First-principles data

Within HSE06+rVV10 on r2SCAN+rVV10 geometries, Cs adatom on a free-standing 1H-WSe2 monolayer containing a single top-layer Se vacancy (relaxed adsorption geometry, approach from above, periodic sheet of 80 atoms) is found to have a HOMO level, with the atom-side vacuum level as zero of -4.12 eV and a LUMO level, with the atom-side vacuum level as zero of -3.02 eV. Al adatom on free-standing 1H-WS2 monolayer with a W monovacancy (adatom at its adsorption site, supercell with 80 sheet atoms) was studied in HSE06+rVV10 on r2SCAN+rVV10 geometries (remark: the spin state depends on the k-mesh), where its HOMO level, with the atom-side vacuum level as zero equals -6.01 eV and its LUMO level, with the atom-side vacuum level as zero equals -5.07 eV. one Fe atom on defect-free freestanding single-layer 1H-MoSe2 (adatom at its adsorption site, supercell with 81 sheet atoms) was studied in HSE06+rVV10 on r2SCAN+rVV10 geometries, where its HOMO level, with the atom-side vacuum level as zero equals -4.55 eV and its LUMO level, with the atom-side vacuum level as zero equals -3.70 eV. Bi adatom on a free-standing 1H-WS2 monolayer containing a single top-layer S vacancy (relaxed adsorption geometry, approach from above, periodic sheet of 80 atoms) was studied in HSE06+rVV10 on r2SCAN+rVV10 geometries, where its HOMO level, with the atom-side vacuum level as zero equals -5.81 eV and its LUMO level, with the atom-side vacuum level as zero equals -5.15 eV. one Zn atom on unsupported monolayer h-BN with one missing N atom (relaxed adsorption geometry, approach from above, periodic sheet of 71 atoms) was studied in r2SCAN+rVV10, where its HOMO level, with the atom-side vacuum level as zero equals -3.91 eV and its LUMO level, with the atom-side vacuum level as zero equals -2.56 eV. 1T-PtSe2 monolayer, free-standing, with one top-side Se point vacancy and one Pd atom (relaxed adsorption geometry, approach from above, periodic sheet of 47 atoms) was studied in HSE06+rVV10 on r2SCAN+rVV10 geometries, where its HOMO level, with the atom-side vacuum level as zero equals -6.09 eV and its LUMO level, with the atom-side vacuum level as zero equals -4.11 eV. Within r2SCAN+rVV10, single Rh atom on suspended 1H-MoS2 monolayer with a nearest opposite-face pair of S vacancies at 2% biaxial tension (adatom at its adsorption site, supercell with 79 sheet atoms) is found to have a HOMO level, with the atom-side vacuum level as zero of -5.73 eV and a LUMO level, with the atom-side vacuum level as zero of -5.03 eV. Cr adatom on free-standing 1H-MoTe2 monolayer with a Mo monovacancy (adatom at its adsorption site, supercell with 62 sheet atoms) was studied in r2SCAN+rVV10, where its HOMO level, with the atom-side vacuum level as zero equals -4.64 eV and its LUMO level, with the atom-side vacuum level as zero equals -4.18 eV. Within r2SCAN+rVV10, Rh adatom on free-standing 1H-MoSe2 monolayer with a Mo monovacancy (adatom at its adsorption site, supercell with 80 sheet atoms) is found to have a HOMO level, with the atom-side vacuum level as zero of -5.05 eV and a LUMO level, with the atom-side vacuum level as zero of -4.58 eV. one Co atom on free-standing monolayer h-BN with a four-atom hole (one N and its three neighbours) whose 6 rim atoms each carry one H (where it lands, in a periodic sheet of 74 atoms) was studied in HSE06+rVV10 on r2SCAN+rVV10 geometries, where its HOMO level, with the atom-side vacuum level as zero equals -4.04 eV and its LUMO level, with the atom-side vacuum level as zero equals -2.09 eV. Within HSE06+rVV10 on r2SCAN+rVV10 geometries, one Li atom on free-standing monolayer 1H-MoS2 with Re in place of one Mo (where it lands, in a periodic sheet of 81 atoms) is found to have a HOMO level, with the atom-side vacuum level as zero of -4.58 eV and a LUMO level, with the atom-side vacuum level as zero of -3.83 eV. Ta/1H-WS2 free-standing monolayer with one S2 double vacancy, both S atoms of a column removed (one Ta atom) (adatom at its adsorption site, supercell with 79 sheet atoms) was studied in r2SCAN+rVV10, where its HOMO level, with the atom-side vacuum level as zero equals -4.68 eV and its LUMO level, with the atom-side vacuum level as zero equals -4.21 eV. one rhenium atom on a suspended hexagonal BN single layer containing a double vacancy (adatom at its adsorption site, supercell with 70 sheet atoms) was studied in HSE06+rVV10 on r2SCAN+rVV10 geometries, where its HOMO level, with the atom-side vacuum level as zero equals -5.05 eV and its LUMO level, with the atom-side vacuum level as zero equals -3.02 eV. Within HSE06+rVV10 on r2SCAN+rVV10 geometries, one Ti atom on free-standing monolayer 1H-WS2 with two neighbouring empty S columns (where it lands, in a periodic sheet of 77 atoms) is found to have a HOMO level, with the atom-side vacuum level as zero of -5.66 eV and a LUMO level, with the atom-side vacuum level as zero of -4.25 eV. one manganese atom on an unsupported 1H-WS2 monolayer with two neighbouring sulfur vacancies on the upper side (relaxed adsorption geometry, approach from above, periodic sheet of 79 atoms) was studied in r2SCAN+rVV10, where its HOMO level, with the atom-side vacuum level as zero equals -5.48 eV and its LUMO level, with the atom-side vacuum level as zero equals -4.33 eV. one In atom on free-standing monolayer h-BN with a four-atom hole (one N and its three neighbours) whose 6 rim atoms each carry one H (where it lands, in a periodic sheet of 74 atoms) was studied in HSE06+rVV10 on r2SCAN+rVV10 geometries, where its HOMO level, with the atom-side vacuum level as zero equals -3.48 eV and its LUMO level, with the atom-side vacuum level as zero equals -2.20 eV. Within HSE06+rVV10 on r2SCAN+rVV10 geometries, K adatom on free-standing 1H-MoS2 monolayer with a Mo monovacancy (adatom at its adsorption site, supercell with 80 sheet atoms) is found to have a HOMO level, with the atom-side vacuum level as zero of -5.00 eV and a LUMO level, with the atom-side vacuum level as zero of -4.31 eV. Within HSE06+rVV10 on r2SCAN+rVV10 geometries, one silver atom on an unsupported 1H-WSe2 monolayer with two neighbouring selenium vacancies on the upper side (relaxed adsorption geometry, approach from above, periodic sheet of 79 atoms) is found to have a HOMO level, with the atom-side vacuum level as zero of -4.74 eV and a LUMO level, with the atom-side vacuum level as zero of -3.96 eV. one V atom on free-standing pristine monolayer 1T-PtSe2 (where it lands, in a periodic sheet of 48 atoms) was studied in r2SCAN+rVV10, where its HOMO level, with the atom-side vacuum level as zero equals -4.88 eV and its LUMO level, with the atom-side vacuum level as zero equals -4.30 eV. 1T-PtSe2 monolayer, free-standing, with one top-side Se point vacancy and one Cs atom (relaxed adsorption geometry, approach from above, periodic sheet of 47 atoms) was studied in HSE06+rVV10 on r2SCAN+rVV10 geometries, where its HOMO level, with the atom-side vacuum level as zero equals -4.55 eV and its LUMO level, with the atom-side vacuum level as zero equals -3.73 eV. Within r2SCAN+rVV10, Y adatom on freestanding 1H-MoS2 (monolayer) with a triple S-column vacancy around one ring (adatom at its adsorption site, supercell with 75 sheet atoms) is found to have a HOMO level, with the atom-side vacuum level as zero of -5.27 eV and a LUMO level, with the atom-side vacuum level as zero of -4.81 eV. one Hf atom on free-standing monolayer 1H-MoSe2 with two Se vacancies, one in each face and as close as they can be (where it lands, in a periodic sheet of 79 atoms) was studied in r2SCAN+rVV10, where its HOMO level, with the atom-side vacuum level as zero equals -5.10 eV and its LUMO level, with the atom-side vacuum level as zero equals -4.06 eV. Within HSE06+rVV10 on r2SCAN+rVV10 geometries, one Fe adatom on free-standing monolayer 1H-MoS2 with one Mo replaced by Nb (adatom at its adsorption site, supercell with 81 sheet atoms) is found to have a HOMO level, with the atom-side vacuum level as zero of -5.60 eV and a LUMO level, with the atom-side vacuum level as zero of -3.91 eV. Within r2SCAN+rVV10, free-standing monolayer 1T-SnS2 with one S vacancy in the upper face (in a periodic sheet of 47 atoms) is found to have a highest filled level relative to the vacuum (upper face) of -6.21 eV and a lowest empty level relative to the vacuum (upper face) of -5.10 eV. Cr adatom on freestanding pristine h-BN monolayer, biaxially stretched by 4% (adatom at its adsorption site, supercell with 72 sheet atoms) was studied in HSE06+rVV10 on r2SCAN+rVV10 geometries, where its HOMO level, with the atom-side vacuum level as zero equals -4.00 eV and its LUMO level, with the atom-side vacuum level as zero equals -1.70 eV. single Bi atom on freestanding monolayer h-BN with a tetravacancy (one B and its three nearest neighbours missing) (adatom at its adsorption site, supercell with 68 sheet atoms) was studied in HSE06+rVV10 on r2SCAN+rVV10 geometries, where its HOMO level, with the atom-side vacuum level as zero equals -4.92 eV and its LUMO level, with the atom-side vacuum level as zero equals -3.16 eV. Within HSE06+rVV10 on r2SCAN+rVV10 geometries, Co/1H-WS2 free-standing monolayer with one S2 double vacancy, both S atoms of a column removed (one Co atom) (adatom at its adsorption site, supercell with 79 sheet atoms) is found to have a HOMO level, with the atom-side vacuum level as zero of -5.60 eV and a LUMO level, with the atom-side vacuum level as zero of -4.14 eV. Ca adatom on free-standing 1H-WSe2 monolayer with a W monovacancy (relaxed adsorption geometry, approach from above, periodic sheet of 80 atoms) was studied in r2SCAN+rVV10, where its HOMO level, with the atom-side vacuum level as zero equals -4.21 eV and its LUMO level, with the atom-side vacuum level as zero equals -3.81 eV. 1T-HfS2 monolayer, free-standing, with one top-side S point vacancy and one Zn atom (relaxed adsorption geometry, approach from above, periodic sheet of 47 atoms) was studied in r2SCAN+rVV10, where its HOMO level, with the atom-side vacuum level as zero equals -4.89 eV and its LUMO level, with the atom-side vacuum level as zero equals -4.79 eV. Within HSE06+rVV10 on r2SCAN+rVV10 geometries, one molybdenum atom on an unsupported 1H-WS2 monolayer with two neighbouring sulfur vacancies on the upper side (relaxed adsorption geometry, approach from above, periodic sheet of 79 atoms) is found to have a HOMO level, with the atom-side vacuum level as zero of -5.50 eV and a LUMO level, with the atom-side vacuum level as zero of -4.31 eV. one Li atom on a perfect hexagonal SiO2 bilayer sheet without a substrate (adatom at its adsorption site, supercell with 84 sheet atoms) was studied in HSE06+rVV10 on r2SCAN+rVV10 geometries, where its HOMO level, with the atom-side vacuum level as zero equals -2.64 eV and its LUMO level, with the atom-side vacuum level as zero equals -2.15 eV. Within HSE06+rVV10 on r2SCAN+rVV10 geometries, Fe adatom on a free-standing 1H-WSe2 monolayer with two neighbouring V_Se2 column vacancies, top and bottom Se missing in each (adatom at its adsorption site, supercell with 77 sheet atoms) is found to have a HOMO level, with the atom-side vacuum level as zero of -5.25 eV and a LUMO level, with the atom-side vacuum level as zero of -4.35 eV.